Relaxed structures from a DFT study of these cases:
- P on Si's site with added H near the interface of HfO2/SiO2 on Si0.75Ge0.25(001) strained to Si
- P on Si's site near the interface of HfO2/SiO2 on Si0.75Ge0.25(001) strained to Si

They can include metastable forms and reference structures, such as a clean host or a free molecule. Learned potentials proposed many of the starting structures, and made any amorphous part.

A periodic cell (Ge22H5Hf33O130PSi99), relaxed in r2SCAN:
290
Lattice="10.8885 0 0 0 10.8885 0 1.0626 -0.3853 38.1647" pbc="T T T"
O 2.845 2.763 0.084
O 8.317 8.133 0.131
Si 4.057 3.853 0.232
Si 9.483 9.267 0.205
Si 1.597 1.746 0.334
Si 2.012 7.06 0.291
Si 4.075 9.396 0.288
Si 7.21 6.98 0.406
Si 7.508 1.798 0.486
Si 9.145 3.571 0.485
Si 0.26 8.137 1.496
Ge 2.829 0.058 1.558
Si 8.52 0.05 1.636
Si 5.68 2.751 1.616
Si 3.08 5.506 1.637
Ge 5.593 8.182 1.632
Ge 8.31 5.388 1.737
Ge 0.069 2.754 1.767
Si 4.306 1.356 2.97
Ge 1.567 4.209 2.995
Si 9.831 6.785 2.954
Si 1.53 9.513 2.98
Ge 7.014 9.626 2.968
Si 6.922 4.077 3.126
Si 4.331 6.814 3.111
Si 9.772 1.29 3.176
Ge 8.418 8.17 4.309
Si 5.593 -0.01 4.42
Ge 2.936 2.741 4.369
Si 8.352 2.71 4.427
Si 0.213 5.497 4.439
Si 2.943 8.226 4.393
Si 5.66 5.473 4.487
Si 0.266 10.841 4.47
Si 6.968 1.364 5.738
Si 1.565 6.881 5.744
Si 1.606 1.352 5.809
Si 4.281 4.118 5.789
Si 9.749 4.082 5.786
Si 7.088 6.806 5.757
Si 9.735 9.522 5.766
Si 4.36 9.439 5.877
Si 2.997 0.016 7.145
Ge 8.352 0.018 7.123
Si 0.223 2.719 7.15
Ge 5.611 2.706 7.143
Ge 2.865 5.47 7.155
Si 8.414 5.47 7.156
Ge 11.052 8.146 7.168
Si 5.857 7.968 7.383
H 6.722 6.941 8.333
Si 9.731 1.378 8.524
Ge 6.983 4.135 8.517
Ge 1.553 9.586 8.514
Si 4.275 1.374 8.582
Si 1.525 4.096 8.571
P 4.221 6.807 8.581
Si 9.701 6.807 8.598
Si 7.035 9.59 8.604
Si 11.03 0.008 9.914
Si 5.683 0.06 9.937
Ge 8.335 2.707 9.942
Si 2.946 2.797 9.907
Si 5.618 5.511 9.905
Si 11.068 5.451 9.949
Ge 2.901 8.192 9.972
Si 8.371 8.212 9.957
Si 1.542 1.403 11.132
Si 4.304 4.139 11.344
Si 9.68 4.111 11.285
Si 1.536 6.784 11.346
Si 6.968 6.861 11.274
Si 4.383 9.559 11.277
Si 6.994 1.355 11.409
Si 9.704 9.55 11.37
Ge 2.94 0.092 12.495
Ge 11.044 2.663 12.55
Si 2.969 5.531 12.715
Ge 8.298 5.473 12.682
Si 11.092 8.185 12.697
Si 8.334 -0.017 12.805
Si 5.649 2.749 12.758
Ge 5.676 8.196 12.761
Ge 1.547 4.075 13.895
Si 1.641 9.594 13.889
Si 4.271 1.331 14.058
Si 9.759 1.324 14.075
Si 9.716 6.847 14.067
Si 6.966 4.105 14.171
Si 4.225 6.917 14.194
Ge 7.028 9.535 14.359
Si 2.63 2.5 15.232
Si 10.895 5.218 15.232
Si 0.535 0.176 15.308
Si 8.697 2.97 15.329
Si 3.255 8.777 15.367
Si 5.046 10.433 15.403
Si 5.826 5.763 15.457
Si 8.242 7.835 15.63
O 1.561 1.374 15.75
O 9.799 4.107 15.807
O 7.049 6.757 15.895
H 0.769 5.844 16.333
O 3.07 3.294 16.579
O 8.163 2.191 16.665
O 11.178 10.243 16.714
H 5.279 -0.007 16.807
O 2.468 8.651 16.835
O 5.102 5.414 16.877
O 8.897 8.069 17.124
Si 1.265 9.361 17.689
O 6.47 3.555 18.047
Si 2.59 3.374 18.123
Si 7.851 2.715 18.165
O 1.064 3.97 18.226
O 10.027 5.903 18.168
Si 5.307 4.654 18.28
Si 9.78 7.492 18.366
O 11.212 8.245 18.385
O 2.678 1.897 18.748
O 9.223 3.459 18.654
O 3.821 4.216 18.796
Si 10.5 4.481 18.81
O 1.95 10.263 18.845
O 7.438 1.502 19.126
O 5.941 5.577 19.451
Si 2.058 0.755 19.69
O 8.996 7.736 19.794
O 0.557 1.278 20.054
O 6.658 10.07 20.142
Si 7.522 0.546 20.414
O 10.728 4.721 20.382
O 9.119 0.257 20.598
O 2.921 0.566 21.038
Si 6.384 5.186 20.964
Si 10.381 1.03 21.218
O 7.828 4.527 21.23
Si 9.191 7.987 21.388
Hf 5.994 8.797 21.473
O 5.281 4.152 21.593
O 6.381 6.657 21.67
O 10.363 8.948 21.745
O 7.066 1.21 21.806
O 3.247 5.75 21.821
Hf 9.713 4.459 21.989
O 4.143 8.223 22.039
O 10.022 2.413 22.064
O 9.317 6.575 22.238
O 7.852 8.569 22.217
O 2.849 3.133 22.325
Si 3.885 4.358 22.349
O 1.544 7.689 22.309
O 11.034 0.274 22.498
Si 3.008 7.178 22.528
O 5.385 10.272 22.736
Hf 3.144 1.026 22.95
O 11.288 4.807 23.304
Hf 0.688 9.227 23.285
O 2.579 9.947 23.449
Hf 7.577 6.631 23.494
Hf 6.573 0.843 23.696
O 4.898 1.951 23.745
O 1.585 1.805 23.892
O 3.835 4.594 24.007
O 6.466 5.001 23.976
Hf 10.429 1.531 24.121
O 8.855 4.856 24.108
O 8.403 1.973 24.166
O 3.341 7.2 24.204
O 5.875 7.609 24.2
Hf 1.842 3.82 24.332
Hf 4.433 9.186 24.287
O 11.457 7.819 24.819
Hf 10.425 6.023 24.893
O 8.726 7.444 24.947
O 10.631 10.592 24.893
Hf 5.035 5.914 25.142
O 6.215 10.139 25.05
O 3.711 0.327 25.216
Hf 7.498 3.598 25.171
O 10.995 3.065 25.417
O 1.376 5.471 25.625
O 6.576 1.662 25.706
Hf 4.538 2.188 25.883
O 2.712 3.001 26.056
O 5.582 4.002 26.086
Hf 2.151 7.307 26.168
O 3.711 8.762 26.188
O 6.696 6.26 26.48
O 3.755 6.013 26.665
O 8.598 9.758 26.681
O 9.785 5.984 26.767
Hf 6.813 -0.257 26.916
Hf 8.294 7.575 26.943
Hf 10.517 10.409 26.949
O 1.451 0.764 27.006
O 1.276 9.108 27.027
O 7.992 3.745 27.063
Hf 3.015 10.462 27.064
O 9.92 1.442 27.189
Hf 0.934 2.703 27.315
O 4.688 0.875 27.511
O 6.49 8.803 27.714
Hf 6.505 4.903 28.049
O 1.939 6.891 28.228
O 9.968 7.933 28.179
O 7.263 1.12 28.349
O 10.385 3.901 28.359
Hf 8.872 2.483 28.535
O 2.238 3.777 28.476
O 4.901 3.652 28.607
Hf 3.373 5.459 28.65
O 8.018 6.16 28.705
Hf 9.95 5.842 28.91
O 5.219 6.374 29.004
O 2.766 9.708 29.025
O 10.615 10.322 29.031
Hf 0.829 8.499 29.136
Hf 5.595 1.867 29.363
O 0.92 1.855 29.503
Hf 5.761 8.313 29.546
O 7.295 3.457 29.56
O 5.407 10.47 29.817
O 3.725 1.493 30.052
O 11.064 6.923 30.272
O 9.273 1.867 30.43
Hf 2.353 2.955 30.357
O 2.902 5.098 30.536
O 7.377 8.187 30.524
Hf 10.895 0.477 30.742
Hf 3.603 10.349 30.677
O 9.532 4.653 30.892
O 4.397 8.455 31.044
O 0.913 9.348 31.044
O 5.846 2.492 31.395
Hf 7.924 3.23 31.552
O 1.942 0.844 31.758
O 1.049 3.675 31.808
Si 10.57 4.489 32.111
Si 7.704 8.389 32.093
O 3.496 3.366 32.228
O 7.068 4.915 32.227
Hf 11.158 7.855 32.3
O 9.875 0.078 32.431
O 2.386 7.198 32.414
O 9.165 7.828 32.36
O 7.455 9.937 32.462
Hf 2.507 5.17 32.615
Si 4.827 2.587 32.672
O 7.8 1.69 32.783
O 11.227 5.799 32.779
O 6.493 7.576 32.91
O 3.206 9.823 32.854
O 4.257 1.102 33.039
Si 8.401 0.23 33.075
Si 2.743 0.462 33.146
O 4.717 5.928 33.094
Hf 4.047 7.937 33.115
O 9.748 3.57 33.209
Si 6.367 5.923 33.243
O 5.435 3.305 34.005
O 11.191 8.706 34.091
O 1.92 0.766 34.464
O 2.432 5.174 34.576
O 8.256 0.044 34.698
O 7.178 5.823 34.657
Si 9.971 3.417 34.872
O 3.407 7.589 34.97
O 11.499 2.868 35.209
O 8.78 2.487 35.409
O 9.63 4.896 35.412
O 9.253 7.452 35.396
O 3.481 2.528 35.482
Si 5.109 2.78 35.533
Si 10.752 8.121 35.522
Si 1.949 1.947 35.586
Si 8.482 6.043 35.614
Si 2.432 6.426 35.597
Si 7.798 1.219 35.709
O 6.185 1.544 35.661
O 11.813 6.954 35.88
O 5.449 3.769 36.787
O 10.814 9.195 36.771
O 1.855 1.257 37.049
O 2.849 5.854 37.064
O 7.871 5.967 37.117
O 8.124 0.753 37.211
H 10.71 3.623 37.334
H 5.791 9.594 37.252
O 4.03 7.91 37.966

A periodic cell (Ge22H5Hf33O130PSi99, charge +1, net moment 1 μB), relaxed in r2SCAN:
290
Lattice="10.8885 0 0 0 10.8885 0 1.0626 -0.3853 38.1647" pbc="T T T"
O 2.865 2.799 0.092
O 8.336 8.171 0.144
Si 4.066 3.904 0.198
Si 9.504 9.304 0.179
Si 1.616 1.78 0.317
Si 2.035 7.094 0.268
Si 4.108 9.426 0.266
Si 7.238 7.006 0.393
Si 7.53 1.839 0.465
Si 9.175 3.607 0.472
Ge 2.859 0.093 1.53
Si 0.286 8.176 1.466
Si 8.548 0.091 1.612
Si 5.708 2.835 1.574
Si 3.09 5.539 1.626
Ge 5.618 8.209 1.617
Ge 8.343 5.422 1.731
Ge 0.091 2.783 1.76
Si 4.324 1.446 2.899
Si 9.876 6.82 2.93
Ge 7.052 9.653 2.937
Ge 1.579 4.243 2.989
Si 1.547 9.552 2.952
Si 6.941 4.128 3.123
Si 4.358 6.836 3.092
Si 9.788 1.324 3.167
Si 5.651 0.119 4.311
Ge 8.473 8.204 4.283
Si 8.367 2.748 4.415
Ge 2.953 2.775 4.355
Si 0.237 5.535 4.441
Si 2.942 8.23 4.351
Si 0.287 -0.018 4.453
Si 5.674 5.514 4.501
Si 7.001 1.399 5.741
Si 7.127 6.867 5.742
Si 4.308 9.646 5.68
Si 1.607 1.389 5.798
Si 4.305 4.132 5.79
Si 9.746 4.123 5.779
Si 1.597 6.9 5.766
Si 9.771 9.546 5.759
Si 5.867 8.426 6.92
Ge 8.391 0.037 7.118
Ge 5.62 2.716 7.148
Si 11.086 2.727 7.15
Si 2.986 0.055 7.156
Ge 2.838 5.409 7.166
Si 8.41 5.501 7.165
Ge 11.063 8.155 7.171
H 4.935 7.451 7.868
Si 9.741 1.379 8.539
Ge 6.982 4.145 8.529
Ge 1.585 9.561 8.522
Si 4.292 1.375 8.591
Si 1.498 4.06 8.586
Si 9.721 6.803 8.605
Si 7.053 9.585 8.561
P 4.022 6.516 8.877
Si 5.683 0.024 9.931
Si 11.034 -0.018 9.918
Si 2.931 2.763 9.923
Si 8.345 8.175 9.942
Ge 8.333 2.703 9.955
Si 5.601 5.384 10.04
Si 11.061 5.433 9.968
Ge 2.873 8.172 10.063
Si 1.535 1.369 11.156
Si 9.675 4.093 11.308
Si 6.954 6.834 11.3
Si 4.394 9.54 11.305
Si 6.983 1.331 11.412
Si 4.268 4.044 11.43
Si 1.494 6.762 11.397
Si 9.676 9.527 11.364
Ge 2.938 0.065 12.521
Ge 11.035 2.636 12.567
Ge 8.29 5.446 12.707
Si 2.948 5.504 12.743
Si 11.045 8.162 12.727
Si 8.317 -0.04 12.811
Si 5.641 2.68 12.815
Ge 5.668 8.172 12.79
Ge 1.533 4.044 13.919
Si 1.622 9.566 13.899
Si 4.259 1.281 14.11
Si 9.745 1.295 14.086
Si 9.694 6.82 14.103
Si 6.955 4.076 14.194
Si 4.209 6.886 14.211
Ge 7.02 9.51 14.381
Si 0.519 0.146 15.325
Si 2.615 2.472 15.261
Si 8.687 2.939 15.35
Si 10.887 5.191 15.258
Si 3.229 8.737 15.385
Si 5.029 10.38 15.44
Si 5.805 5.733 15.48
Si 8.224 7.809 15.66
O 1.537 1.349 15.76
O 9.792 4.075 15.814
O 7.022 6.737 15.901
H 0.77 5.82 16.348
O 3.052 3.279 16.593
O 8.152 2.157 16.675
O 11.16 10.204 16.717
H 5.27 -0.072 16.844
O 2.442 8.612 16.843
O 5.072 5.393 16.889
O 8.878 8.049 17.141
Si 1.246 9.331 17.708
O 6.46 3.542 18.025
Si 2.574 3.353 18.144
Si 7.835 2.695 18.177
O 1.049 3.95 18.232
O 10.009 5.877 18.159
Si 5.294 4.631 18.296
Si 9.762 7.463 18.387
O 11.194 8.215 18.396
O 2.665 1.868 18.744
O 9.21 3.437 18.654
O 3.809 4.189 18.81
Si 10.484 4.461 18.823
O 1.938 10.242 18.844
O 7.405 1.488 19.132
O 5.937 5.556 19.454
Si 2.047 0.732 19.701
O 8.976 7.707 19.804
O 11.435 1.258 20.053
O 6.647 10.051 20.144
Si 7.508 0.527 20.42
O 10.716 4.714 20.386
O 9.108 0.248 20.583
O 2.913 0.545 21.042
Si 6.38 5.174 20.972
Si 10.366 1.017 21.218
O 7.824 4.512 21.227
Si 9.183 7.975 21.398
Hf 5.985 8.786 21.487
O 5.276 4.141 21.594
O 6.38 6.648 21.669
O 10.362 8.936 21.729
O 7.061 1.193 21.811
O 3.241 5.737 21.821
Hf 9.703 4.446 22.002
O 4.132 8.211 22.029
O 10.012 2.403 22.058
O 9.311 6.565 22.247
O 7.849 8.562 22.225
O 2.846 3.119 22.323
O 1.536 7.676 22.308
Si 3.88 4.346 22.352
O 11.013 0.26 22.498
Si 3.001 7.166 22.526
O 5.37 10.267 22.741
Hf 3.141 1.014 22.956
O 11.283 4.798 23.303
Hf 0.68 9.215 23.281
O 2.568 9.935 23.449
Hf 7.571 6.627 23.502
Hf 6.567 0.833 23.702
O 4.894 1.947 23.746
O 1.577 1.794 23.888
O 3.829 4.583 24.008
O 6.459 4.995 23.975
Hf 10.422 1.52 24.123
O 8.85 4.847 24.109
O 8.396 1.966 24.165
O 3.336 7.192 24.202
O 5.866 7.605 24.192
Hf 1.834 3.81 24.33
Hf 4.422 9.179 24.29
O 11.452 7.811 24.817
Hf 10.421 6.016 24.893
O 8.724 7.44 24.948
O 10.626 10.583 24.895
Hf 5.027 5.908 25.139
O 6.206 10.131 25.054
O 3.703 0.322 25.21
Hf 7.491 3.591 25.17
O 10.989 3.059 25.415
O 1.371 5.463 25.624
O 6.571 1.656 25.708
Hf 4.532 2.187 25.88
O 2.705 2.994 26.056
O 5.577 3.998 26.087
Hf 2.144 7.301 26.166
O 3.704 8.756 26.189
O 6.691 6.258 26.475
O 3.749 6.009 26.665
O 8.591 9.757 26.68
O 9.781 5.98 26.767
Hf 6.806 -0.261 26.918
Hf 8.288 7.574 26.942
Hf 10.509 10.405 26.947
O 1.443 0.761 27.008
O 1.269 9.105 27.024
O 7.986 3.743 27.061
Hf 3.007 10.46 27.058
O 9.914 1.439 27.187
Hf 0.929 2.702 27.312
O 4.678 0.875 27.509
O 6.488 8.796 27.713
Hf 6.5 4.903 28.046
O 1.93 6.886 28.226
O 9.965 7.933 28.175
O 7.257 1.118 28.349
O 10.38 3.899 28.359
Hf 8.867 2.481 28.53
O 2.233 3.776 28.476
O 4.895 3.653 28.608
Hf 3.369 5.458 28.646
O 8.014 6.159 28.703
Hf 9.947 5.842 28.903
O 5.215 6.373 29.003
O 2.761 9.703 29.018
O 10.609 10.321 29.033
Hf 0.826 8.5 29.13
Hf 5.589 1.867 29.355
O 0.917 1.853 29.507
Hf 5.763 8.311 29.544
O 7.29 3.458 29.557
O 5.399 10.464 29.809
O 3.723 1.491 30.057
O 11.057 6.928 30.272
O 9.267 1.868 30.429
Hf 2.351 2.954 30.354
O 2.897 5.102 30.537
O 7.38 8.196 30.524
Hf 10.892 0.479 30.739
Hf 3.595 10.345 30.668
O 9.531 4.654 30.891
O 4.395 8.453 31.042
O 0.921 9.352 31.04
O 5.848 2.49 31.391
Hf 7.922 3.232 31.542
O 1.942 0.847 31.761
O 1.05 3.677 31.807
Si 10.572 4.494 32.105
Si 7.707 8.4 32.092
O 3.497 3.37 32.226
O 7.074 4.919 32.23
Hf 11.159 7.856 32.283
O 9.877 0.085 32.437
O 2.388 7.201 32.414
O 9.167 7.841 32.368
O 7.454 9.947 32.468
Hf 2.507 5.174 32.606
Si 4.828 2.591 32.662
O 7.802 1.704 32.794
O 11.228 5.803 32.776
O 6.495 7.584 32.909
O 3.214 9.829 32.854
Si 8.402 0.24 33.074
Si 2.748 0.466 33.144
O 4.26 1.113 33.054
O 4.722 5.933 33.098
Hf 4.053 7.942 33.102
O 9.754 3.577 33.21
Si 6.372 5.931 33.24
O 5.442 3.317 33.992
O 11.211 8.71 34.081
O 1.929 0.774 34.468
O 2.429 5.184 34.577
O 8.256 0.059 34.702
O 7.186 5.837 34.658
Si 9.978 3.431 34.863
O 3.414 7.604 34.97
O 11.504 2.881 35.214
O 8.79 2.507 35.422
O 9.643 4.91 35.415
O 9.266 7.469 35.402
O 3.487 2.547 35.488
Si 5.113 2.804 35.515
Si 10.768 8.134 35.507
Si 1.956 1.964 35.574
Si 8.495 6.058 35.601
Si 2.441 6.441 35.584
Si 7.803 1.241 35.7
O 6.191 1.574 35.677
O 11.826 6.975 35.901
O 5.445 3.814 36.762
O 10.825 9.224 36.752
O 1.864 1.285 37.05
O 2.87 5.875 37.059
O 7.893 5.987 37.117
O 8.129 0.776 37.211
H 5.832 9.623 37.236
H 10.754 3.682 37.336
O 4.064 7.939 37.956

A periodic cell (Ge22H5Hf33O130PSi99, charge +1, net moment 1 μB), relaxed in r2SCAN:
290
Lattice="10.8885 0 0 0 10.8885 0 1.0626 -0.3853 38.1647" pbc="T T T"
O 2.823 2.751 0.101
O 8.289 8.128 0.144
Si 4.036 3.84 0.217
Si 9.461 9.256 0.19
Si 1.569 1.736 0.311
Si 1.976 7.026 0.277
Si 4.046 9.365 0.251
Si 7.173 6.976 0.38
Si 7.489 1.785 0.472
Si 9.123 3.558 0.469
Ge 2.799 0.026 1.503
Si 0.222 8.114 1.489
Si 8.503 0.039 1.628
Si 5.661 2.745 1.605
Si 3.057 5.487 1.629
Ge 5.569 8.18 1.62
Ge 8.253 5.369 1.701
Ge 10.931 2.739 1.751
Si 4.277 1.315 2.902
Si 9.75 6.768 2.924
Ge 1.538 4.193 2.975
Si 1.502 9.505 2.951
Ge 7.005 9.605 2.964
Si 6.891 4.076 3.127
Si 4.319 6.797 3.092
Si 9.748 1.284 3.17
Ge 2.905 2.674 4.295
Ge 8.377 8.149 4.348
Si 5.601 0.018 4.38
Si 8.325 2.704 4.419
Si 0.139 5.482 4.379
Si 2.9 8.186 4.353
Si 5.625 5.468 4.503
Si 0.245 10.826 4.454
Si 4.243 4.032 5.704
Si 1.479 6.858 5.671
Si 1.574 1.349 5.79
Si 6.959 1.367 5.754
Si 9.716 4.08 5.773
Si 7.022 6.804 5.836
Si 4.261 9.525 5.785
Si 9.731 9.511 5.769
Ge 2.644 5.245 6.89
Ge 8.361 0.015 7.124
Ge 5.595 2.726 7.144
Si 2.969 0.052 7.164
Si 11.069 2.699 7.15
Si 8.418 5.473 7.172
Ge 11.064 8.141 7.168
Si 5.72 8.25 7.197
H 3.688 6.201 7.925
Si 9.727 1.362 8.539
Ge 6.987 4.141 8.53
Ge 1.584 9.562 8.524
Si 4.296 1.379 8.592
Si 1.493 4.056 8.559
Si 9.727 6.804 8.605
Si 7.054 9.579 8.595
P 4.594 7.08 8.839
Si 11.063 0.008 9.921
Si 5.713 0.066 9.948
Si 2.965 2.813 9.901
Si 11.103 5.458 9.95
Ge 8.361 2.727 9.958
Si 5.729 5.507 10.035
Si 8.399 8.206 9.964
Ge 2.977 8.274 10.058
Si 1.575 1.417 11.142
Si 9.717 4.131 11.301
Si 1.586 6.792 11.34
Si 7.022 1.371 11.418
Si 4.312 4.146 11.369
Si 7.06 6.875 11.362
Si 4.428 9.631 11.356
Si 9.729 9.563 11.376
Ge 2.978 0.157 12.549
Ge 11.069 2.67 12.556
Si 2.995 5.548 12.739
Ge 8.387 5.49 12.749
Si 11.134 8.196 12.696
Si 8.358 -0.005 12.818
Si 5.685 2.767 12.778
Ge 5.714 8.219 12.796
Ge 1.573 4.079 13.901
Si 1.675 9.616 13.891
Si 9.789 1.335 14.086
Si 4.314 1.372 14.112
Si 9.794 6.871 14.12
Si 7.007 4.122 14.192
Si 4.257 6.934 14.214
Ge 7.064 9.554 14.389
Si 0.561 0.184 15.32
Si 2.653 2.523 15.261
Si 10.951 5.22 15.274
Si 8.73 2.976 15.353
Si 3.279 8.794 15.38
Si 5.078 10.449 15.431
Si 5.857 5.776 15.477
Si 8.281 7.854 15.656
O 1.591 1.379 15.75
O 9.837 4.112 15.813
O 7.089 6.769 15.885
H 0.852 5.807 16.374
O 3.062 3.336 16.597
O 8.193 2.191 16.677
O 11.197 10.244 16.712
H 5.317 -0.002 16.836
O 2.483 8.659 16.833
O 5.124 5.437 16.887
O 8.917 8.093 17.145
Si 1.284 9.37 17.701
O 6.479 3.56 18.019
Si 7.86 2.723 18.178
Si 2.597 3.395 18.151
O 10.043 5.914 18.157
O 1.07 3.983 18.251
Si 5.325 4.662 18.291
Si 9.8 7.5 18.389
O 11.233 8.252 18.393
O 9.227 3.478 18.658
O 2.693 1.91 18.752
O 3.837 4.234 18.805
Si 10.504 4.498 18.831
O 1.975 10.28 18.837
O 7.434 1.514 19.133
O 5.972 5.577 19.454
Si 2.075 0.767 19.7
O 9.008 7.735 19.804
O 0.57 1.282 20.05
O 6.667 10.072 20.14
Si 7.53 0.547 20.418
O 10.726 4.752 20.395
O 9.13 0.266 20.582
O 2.937 0.57 21.041
Si 6.393 5.19 20.977
Si 10.39 1.035 21.216
O 7.834 4.525 21.238
Si 9.196 7.993 21.402
Hf 5.997 8.805 21.48
O 5.283 4.158 21.59
O 6.389 6.664 21.672
O 10.37 8.956 21.742
O 7.079 1.208 21.811
O 3.249 5.753 21.819
Hf 9.714 4.462 22.007
O 4.147 8.225 22.032
O 10.03 2.419 22.057
O 9.319 6.582 22.249
O 7.857 8.578 22.223
O 2.854 3.135 22.322
Si 3.887 4.362 22.35
O 1.548 7.695 22.305
O 11.04 0.279 22.494
Si 3.012 7.181 22.526
O 5.384 10.28 22.738
Hf 3.151 1.03 22.958
O 11.293 4.814 23.308
Hf 0.693 9.23 23.285
O 2.583 9.95 23.448
Hf 7.579 6.639 23.503
Hf 6.578 0.846 23.702
O 4.903 1.958 23.748
O 1.588 1.809 23.893
O 3.837 4.597 24.006
O 6.469 5.007 23.976
Hf 10.432 1.533 24.119
O 8.859 4.859 24.109
O 8.406 1.979 24.164
O 3.344 7.204 24.201
O 5.876 7.615 24.2
Hf 1.845 3.824 24.334
Hf 4.433 9.19 24.289
O 11.461 7.82 24.817
Hf 10.428 6.027 24.898
O 10.632 10.594 24.89
O 8.73 7.449 24.953
Hf 5.035 5.918 25.141
O 6.216 10.141 25.051
O 3.712 0.332 25.214
Hf 7.499 3.601 25.171
O 10.994 3.069 25.415
O 1.377 5.473 25.63
O 6.579 1.664 25.709
Hf 4.54 2.194 25.886
O 2.713 3.003 26.057
O 5.583 4.006 26.084
Hf 2.152 7.31 26.168
O 3.711 8.766 26.189
O 6.696 6.261 26.479
O 3.756 6.016 26.665
O 8.597 9.758 26.682
O 9.784 5.982 26.77
Hf 6.813 -0.259 26.918
Hf 8.291 7.576 26.947
Hf 10.515 10.411 26.944
O 1.448 0.767 27.004
O 1.273 9.109 27.025
O 7.99 3.746 27.064
Hf 3.012 10.466 27.062
O 9.916 1.443 27.184
Hf 0.929 2.705 27.311
O 4.685 0.876 27.511
O 6.489 8.8 27.714
Hf 6.501 4.903 28.047
O 1.936 6.891 28.228
O 9.965 7.929 28.182
O 7.259 1.116 28.351
O 10.381 3.899 28.361
Hf 8.868 2.481 28.532
O 2.232 3.775 28.475
O 4.895 3.649 28.601
Hf 3.368 5.457 28.644
O 8.013 6.157 28.707
Hf 9.945 5.839 28.908
O 5.213 6.371 29.004
O 2.76 9.706 29.021
O 10.61 10.32 29.027
Hf 0.825 8.498 29.131
Hf 5.588 1.865 29.356
O 0.911 1.852 29.503
Hf 5.754 8.311 29.542
O 7.285 3.452 29.558
O 5.397 10.464 29.813
O 3.719 1.49 30.053
O 11.058 6.922 30.274
O 9.263 1.864 30.431
Hf 2.344 2.95 30.352
O 2.893 5.096 30.534
O 7.371 8.186 30.52
Hf 10.886 0.474 30.736
Hf 3.595 10.344 30.672
O 9.521 4.649 30.893
O 4.39 8.451 31.046
O 0.907 9.346 31.041
O 5.84 2.482 31.394
Hf 7.914 3.223 31.544
O 1.934 0.84 31.754
O 1.04 3.673 31.806
Si 10.561 4.487 32.108
Si 7.693 8.389 32.089
O 3.487 3.363 32.224
O 7.053 4.91 32.216
Hf 11.145 7.851 32.285
O 9.867 0.072 32.43
O 2.373 7.197 32.415
O 9.153 7.828 32.365
O 7.442 9.937 32.461
Hf 2.497 5.168 32.6
Si 4.817 2.582 32.663
O 7.794 1.691 32.793
O 11.215 5.797 32.779
O 6.479 7.574 32.903
O 3.198 9.82 32.859
O 4.246 1.103 33.049
Si 8.393 0.227 33.068
Si 2.734 0.458 33.14
O 4.702 5.924 33.086
Hf 4.035 7.934 33.108
O 9.739 3.57 33.211
Si 6.351 5.92 33.225
O 5.422 3.303 34.001
O 11.188 8.7 34.087
O 1.904 0.766 34.457
O 2.414 5.158 34.569
O 7.163 5.817 34.641
O 8.248 0.037 34.696
Si 9.955 3.415 34.866
O 3.399 7.573 34.976
O 11.483 2.871 35.214
O 8.772 2.481 35.422
O 9.611 4.89 35.423
O 9.241 7.448 35.396
O 3.468 2.522 35.493
Si 5.095 2.773 35.519
Si 10.743 8.111 35.508
Si 1.932 1.948 35.57
Si 8.464 6.041 35.593
Si 2.417 6.41 35.584
Si 7.785 1.213 35.696
O 6.173 1.541 35.662
O 11.803 6.95 35.889
O 5.43 3.759 36.786
O 10.794 9.186 36.767
O 1.829 1.255 37.038
O 2.817 5.82 37.059
O 7.833 5.978 37.095
O 8.097 0.741 37.208
H 5.767 9.549 37.213
H 10.699 3.621 37.328
O 4.002 7.87 37.964
